First-principles data

Task: estimate the r2SCAN result for Zn2InTaN4 (Pmn21) (at 300 K).
Answer: frequency at 50% cumulative lattice thermal conductivity 60 cm⁻¹ and frequency at 90% cumulative lattice thermal conductivity 149 cm⁻¹